Computed values

[r²SCAN] (100) Br4CsGa surface (Pnma), thickness t = 12.2 Å: surface energy = 0.1 J/m2
[GGA-PBEsol] Y2PtSi (P21/m), (001) surface, 7.3 Å film: surface energy = 1.4 J/m2
[BEEF-vdW] ReGa3 (P42/mnm), (100) surface, 9.7 Å film (remark: doubtful: it includes the strain energy of another functional's geometry): surface energy = 1.5 J/m2
[GGA-PBEsol] (110) NbRhRuSc surface (F-43m), thickness t = 8.9 Å: surface energy = 1.9 J/m2
[r2SCAN+SOC] (110) Ir5Mo4V surface (P4/mmm), thickness t = 7.7 Å (remark: doubtful: it includes the strain energy of another functional's geometry): surface energy = 3.3 J/m2
[PET-OMat-S (machine-learned potential)] (010) CdS2Se2Zn3 surface (Cm), thickness t = 9.9 Å: surface energy = 0.3 J/m2
[vdW-DF-cx] (10-10) Pb5S4Se2Sn surface (P-3m1), thickness t = 10.9 Å (remark: doubtful: it includes the strain energy of another functional's geometry): surface energy = 0.6 J/m2
[PET-OMat-S (machine-learned potential)] (110) Cu2GaTi3 surface (P4/mmm), thickness t = 3.9 Å: surface energy = 1.6 J/m2
[MACE-MPA-0 (machine-learned potential)] D022 MoNi3 (I4/mmm), (100) surface, 5.3 Å film: surface energy = 2.5 J/m2
[r2SCAN+SOC] (11-20) CMo2 surface (R-3m), thickness t = 7.4 Å: surface energy = 3.3 J/m2
[GGA-PBEsol] AgInSn3 (C2/m), (001) surface, 11.6 Å film: surface energy = 0.5 J/m2
[r²SCAN] PtZnIn (F-43m), (110) surface, 8.7 Å film: surface energy = 1.0 J/m2